Computed values

* distorted form of the adsorbate-free c-TaN(100) surface, O atom (bonded to C and Si, and to Ta of the surface; O-C 1.43 Å, O-Si 1.84 Å, O-surface Ta 2.21 Å; one of 2 alike) of intact adsorbed Si(OEt)4, at a coverage of 0.65/nm²: r2SCAN ΔSCF on r2SCAN+rVV10 geometries (remark: not checked against measurements; the thin slab distorts; the surface is metastable, as it has a lower form; the slab is probably too thin, so it may be 0.4 eV off) initial-state part of the O 1s shift (relative to O bonded to C and Si in gaseous Si(OEt)4, after adding the adsorbate-free surface's work function) 1.16 eV
* dissociation of adsorbed SiIN(CH3)2 into adsorbed N(CH3)2 and SiI on the (110) surface of tetragonal MoSi2, Mo/Si-terminated: harmonic transition-state theory on RPBE//rev-vdW-DF2 (remark: an adsorbate has partly split) base-10 logarithm of the forward reaction rate constant in s⁻¹ at 200 °C 4.0, base-10 logarithm of the forward reaction rate constant in s⁻¹ at 300 °C 5.7, base-10 logarithm of the forward reaction rate constant in s⁻¹ at 400 °C 6.9
* vacancy-compensated K-doped Pca2₁ HfO2, K on 6.25% of cation sites and vacancies on 4.69% of O sites, fully relaxed, single Hf30K2O61 SQS: r2SCAN+rVV10 (remark: the polar phase is strongly distorted) mean Bader charge on K atoms 0.81 e, mean Bader charge on Hf atoms 2.72 e, mean Bader charge on O atoms -1.36 e
* surface reaction IrH(PF3)4_ads → Ir(PF3)4_ads + H_ads on Ir(111) with 5.0 × 10¹⁴ cm⁻² of preadsorbed O, 1.61 nm² of surface per periodic cell: harmonic transition-state theory on RPBE//rev-vdW-DF2 (remark: a pose with a barely broken bond is lower; an adsorbed state may be short-lived; the saddle is mainly another motion than the bond's breaking) base-10 logarithm of the per-site reverse rate constant in s⁻¹ at 300 °C and unit coverages 13.1